DFT results

At the optB88-vdW//r²SCAN+rVV10 level, the reaction [C5H7O2]* + Ru(C6H6)(chd) → [C5H7O2]Ru(C6H6)* + chd (Ru(C6H6)(chd) = (benzene)(1,3-cyclohexadiene)ruthenium) at a full inhibitor layer of acetylacetone (enol) (bound by Hacac → C5H7O2* + ½ H2; 2.5 per nm²) on bare Ru(0001) (1.57 nm² cell) (remark: not checked against measurements) shows an overall energy change of reaction from isolated reactants to isolated products of 1.68 eV.
At the RPBE//rev-vdW-DF2 level, the reaction Mo(N(CH3)2)2* + H* → Mo(N(CH3)2)* + HN(CH3)2* on Mo(321) (remark: this method puts whole depositions too far uphill) shows a ΔrE for separately adsorbed species of 0.30 eV.